Simulation summary

Pd<sub>2</sub>Al in P6<sub>3</sub>/mmc, No. 194 | EAM (force field) | elastic stiffness c44 1.56 GPa | VRH Poisson's ratio 0.441 | polycrystalline longitudinal elastic wave velocity v<sub>l</sub> 3.935 km s⁻¹ | speed of sound (shear waves, polycrystal) 1.275 km s⁻¹ | elastic Debye temperature θ<sub>D</sub> 172.6 K
Ta5Cr3 in P4/mmm | PET-OMat-S (machine-learned potential) | elastic stiffness c44 42.22 GPa | VRH Poisson's ratio 0.372 | polycrystalline longitudinal elastic wave velocity v<sub>l</sub> 4.498 km s⁻¹ | speed of sound (shear waves, polycrystal) 2.029 km s⁻¹ | elastic Debye temperature θ<sub>D</sub> 271.9 K
Be<sub>2</sub>Zn<sub>3</sub>Se<sub>2</sub>Te<sub>3</sub> in R3m, No. 160 | PET-OMat-S (machine-learned potential) | elastic stiffness c44 25.99 GPa | VRH Poisson's ratio 0.269 | polycrystalline longitudinal elastic wave velocity v<sub>l</sub> 4.182 km s⁻¹ | speed of sound (shear waves, polycrystal) 2.352 km s⁻¹ | elastic Debye temperature θ<sub>D</sub> 268.1 K
Co<sub>5</sub>Pd<sub>4</sub> in I4/mmm, No. 139 | EAM (force field) | elastic stiffness c44 91.12 GPa | VRH Poisson's ratio 0.353 | polycrystalline longitudinal elastic wave velocity v<sub>l</sub> 5.141 km s⁻¹ | speed of sound (shear waves, polycrystal) 2.451 km s⁻¹ | elastic Debye temperature θ<sub>D</sub> 349.4 K
UMo4C4 in I4/m | SevenNet-l3i5 (machine-learned potential) | elastic stiffness c44 68.24 GPa | VRH Poisson's ratio 0.357 | polycrystalline longitudinal elastic wave velocity v<sub>l</sub> 5.453 km s⁻¹ | speed of sound (shear waves, polycrystal) 2.569 km s⁻¹ | elastic Debye temperature θ<sub>D</sub> 373.8 K
Co<sub>3</sub>Ni<sub>2</sub> in R-3m, No. 166 | EAM (force field) | elastic stiffness c44 59.70 GPa | VRH Poisson's ratio 0.326 | polycrystalline longitudinal elastic wave velocity v<sub>l</sub> 5.542 km s⁻¹ | speed of sound (shear waves, polycrystal) 2.816 km s⁻¹ | elastic Debye temperature θ<sub>D</sub> 421.7 K
Y<sub>3</sub>Co<sub>7</sub>Au<sub>2</sub> in R-3m, No. 166 | MACE-MPA-0 (machine-learned potential) | elastic stiffness c44 29.05 GPa | VRH Poisson's ratio 0.353 | polycrystalline longitudinal elastic wave velocity v<sub>l</sub> 4.313 km s⁻¹ | speed of sound (shear waves, polycrystal) 2.056 km s⁻¹ | elastic Debye temperature θ<sub>D</sub> 273.4 K
ZnInAsSe in R3m, No. 160 | WC | elastic stiffness c44 22.78 GPa | VRH Poisson's ratio 0.306 | polycrystalline longitudinal elastic wave velocity v<sub>l</sub> 4.135 km s⁻¹ | speed of sound (shear waves, polycrystal) 2.184 km s⁻¹ | elastic Debye temperature θ<sub>D</sub> 247.3 K